Crystal	Case	Method	Remark	Result
OH-terminated amorphous InGaZnO4 (6.9 OH nm⁻²)	band of the O-H stretch of OH bonded to Ga and Mo (one mode per cell) at the reacting site after the step O-H* + MoO2Cl2 → O-MoO2Cl* + HCl, 1.2 nm² cell	r2SCAN+rVV10	such values missed their lab check in r2SCAN+rVV10; one small patch, and a learned potential made the glass; the product may have lower forms	harmonic vibrational wavenumber ν̃ 3783 cm^-1; Morse estimate of the anharmonic vibrational wave number 3595 cm^-1; vibrational wavenumber in the harmonic approximation with hydrogen exchanged for deuterium 2754 cm^-1
a shorted capacitor of polar (Pca21) Hf0.5Zr0.5O2 (111) between Rh(111) electrodes	6 cation planes thick, ordered alloy, fcc Rh strained to fit the film, abrupt single-domain model, polarization counted from cubic fluorite, with 1 O removed for each outermost cation at its top interface, polarized away from the top interface	r2SCAN+rVV10	not checked against measurements	out-of-plane polarization change ΔP_z from cubic fluorite to the film-center structure at zero field 37.2 μC/cm²; electric displacement at the centre of the film 38.7 μC/cm²; perpendicular strain ε_⊥ at the centre of the film, measured from bulk with the same in-plane lattice -0.1 %; bulk value of the average out-of-plane cation–anion polar shift 0.17 Å